First-principles data

Task: estimate the RS-DDH result for C17H22O5S (space group P1).
Answer: theoretical band gap 6.12 eV

Q: What does DFT-r2SCAN give for BaNiO₂ (space group P3₁21, No. 152) (parallel spins)?
A: The theoretical band gap is 0.77 eV.

Q: What does DFT-PBEsol give for YCuZnGe₂ (space group I4mm, No. 107)?
A: The formation energy per atom is -0.41 eV/atom.

Task: estimate the DFT-PBEsol result for TiNb₂AlC₃ (space group R3m, No. 160).
Answer: formation energy per atom -0.37 eV/atom

Task: estimate the DFT-PBEsol result for Ta₄Ru (space group I4/m, No. 87).
Answer: wavenumber of the lowest-lying optical phonon at the Brillouin zone centre (negative if imaginary) 130.8 cm-1

Q: What does DFT-HSE06 give for Y₉Al₃SO₂ (space group P3̄m1, No. 164) (under uniaxial strain of +1.5% in the [0001] direction, other dimensions fixed)?
A: The theoretical band gap is 0.00 eV.

Task: estimate the PET-OMat-S (machine-learned potential) result for Fe₄Co₃Mn (space group Pmmm, No. 47) (remark: without LO-TO splitting).
Answer: ω_max(Γ) 275 cm-1

Task: estimate the DFT-PBEsol result for CuMn₂Al₃ (space group P4/mmm, No. 123).
Answer: electronic density of states near the Fermi level (within about 0.2 eV) 0.506 states/eV per atom, spin polarization near the Fermi level -24.32 %, max. atomic spin moment ms 2.128 μB, E_MCA (positive: easy axis, negative: easy plane) 0.108 meV per atom, magnetocrystalline anisotropy energy per unit volume (positive values favor an easy axis) 1.355 MJ/m³ and orbital magnetic moment of the most magnetic element 0.029 μB

Q: What does rMGGAC give for K₂MgI₄ (space group Cmmm, No. 65)?
A: The harmonic mean of the directional hole effective masses is 1.037 m_0.

Q: What does LDA (VWN) give for Ag₃P₁₁ (space group Cm, No. 8) (under biaxial strain of +2% in the (100) plane)?
A: The theoretical Eg (direct) is 1.109 eV.

Q: What does DFT-PBEsol give for HfZr₂NbS₈ (space group I4/mmm, No. 139)?
A: The electronic density of states near the Fermi level (within about 0.4 eV) is 0.566 states/eV per atom.

Task: estimate the rev-vdW-DF2 result for ZrV₂SnSe₈ (space group P3̄m1, No. 164) (ferromagnetically ordered).
Answer: formation energy per atom -0.71 eV/atom

Q: What does HSE06+D3(BJ) give for BiAs₇Se₁₂ (space group Pm, No. 6)?
A: The theoretical band gap is 1.15 eV.

Task: estimate the SevenNet-0 (machine-learned potential) result for La₄IrO₇ (space group C2/m, No. 12) (uniaxial [010] strain of -3%).
Answer: elastic strain energy 6.499 meV per atom and uniaxial tensile stress (negative in compression) -4.532 GPa

Task: estimate the DFT-HSE06 result for BaYLiTe₃ (space group P2₁/m, No. 11) (same cell size and shape as BaYLiSe₃).
Answer: theoretical band gap 0.91 eV

Task: estimate the r2SCAN+rVV10 result for LaPd (space group P6₃/mmc, No. 194).
Answer: formation energy per atom -0.74 eV/atom
Experiment gives LaPd (Cmcm) a formation enthalpy of -150 kJ/mol (298 K, high temperature calorimetry).